Computed values

Crystal  Symmetry  System  Theory  Lowest optical phonon at the zone centre (negative if imaginary) [cm⁻¹]
A15 Mo3Sn  -  (110)-plane biaxial strain: +1.6%  GGA-PBEsol  97.18
BaLaZn2Si2  P-3m1  -  GGA-PBEsol  72.62